First-principles data

With r2SCAN meta-GGA, we obtain for RbLu2CuSeS3 (Cmcm) a distance to the next valence band of 0.15 eV.
With r²SCAN+rVV10, we obtain for monoclinic C₂H₆S₂ (P2₁/c, No. 14) a distance to the next valence band of 0.00 eV.
With r2SCAN meta-GGA, we obtain for monoclinic Li₂PdF₄ (P2₁/c, No. 14) a distance to the next valence band of 0.00 eV.
With r2SCAN meta-GGA, we obtain for triclinic RbGaAs₂O₇ (P-1, No. 2) a distance to the next valence band of 0.09 eV.
With r2SCAN meta-GGA, we obtain for tetragonal CsCO (I4/mmm, No. 139) a distance to the next valence band of 0.00 eV.
With r²SCAN+rVV10, we obtain for triclinic C₇H₇ClN₂S (P-1, No. 2) a distance to the next valence band of 0.01 eV.
With r²SCAN+rVV10, we obtain for rhombohedral ordered Hg₀.₅Cd₀.₅S (R-3m, No. 166) a distance to the next valence band of 0.54 eV.
With r²SCAN+rVV10, we obtain for tetragonal Cd₄TeSeS₂ (I-42m, No. 121) a distance to the next valence band of 0.00 eV.
With r²SCAN+rVV10, we obtain for Rb3KIn2Br6 (C2/m) a distance to the next valence band of 0.00 eV.
Calculations on moskvinite KNa₂YSi₆O₁₅ with r2SCAN meta-GGA yield a distance to the next valence band of 0.00 eV.
Calculations on cubic Cs₂PbCdBr₆ (Fm-3m, No. 225) with r²SCAN+rVV10 yield a distance to the next valence band of 0.75 eV.
Calculations on monoclinic Na₂Lu(CO₃)(PO₄) (P2₁/m, No. 11) with r2SCAN meta-GGA yield a distance to the next valence band of 0.00 eV.
Calculations on monoclinic FrY₅S₈ (C2/m, No. 12) with r²SCAN+rVV10 yield a distance to the next valence band of 0.00 eV.
Calculations on CdSbO2Cl (P21/m) with r2SCAN meta-GGA yield a distance to the next valence band of 0.72 eV.
Calculations on rhombohedral HfHTeCl (R3m, No. 160) with r²SCAN+rVV10 yield a distance to the next valence band of 0.04 eV.
With r²SCAN+rVV10, we obtain for Na3PrY2Te6 (C2/m) a distance to the next valence band of 0.00 eV.